Computed values

Pb3Sn2Se5 in No. 166
functional: HSE06
density: 7.301 g/cm³
mean distance to the nearest neighbour: 3.047 Å
lattice constant a: 4.320 Å
lattice constant c: 52.94 Å
mean distance from the Se site to its 6 nearest neighbours: 3.056 Å

CaMnSiCO6 in No. 146
functional: HSE06
density: 3.149 g/cm³
mean distance to the nearest neighbour: 1.586 Å
lattice constant a: 5.088 Å
lattice constant c: 16.30 Å
mean distance from C to its 3 nearest neighbours: 1.287 Å
mean distance from Si to its 3 nearest neighbours: 1.560 Å

TaNb3Sn2 in No. 38
functional: r2SCAN
density: 10.10 g/cm³
mean distance to the nearest neighbour: 2.900 Å
lattice constant a: 5.018 Å
lattice constant b: 5.020 Å
lattice constant c: 9.097 Å
mean distance from the Ta site to its 14 nearest neighbours: 3.118 Å

BaSr2CdTe4 in Cmmm
functional: r2SCAN
density: 5.293 g/cm³
mean distance to the nearest neighbour: 3.240 Å
lattice constant a: 9.368 Å
lattice constant b: 13.37 Å
lattice constant c: 4.686 Å
mean distance from the Cd site to its 6 nearest neighbours: 3.158 Å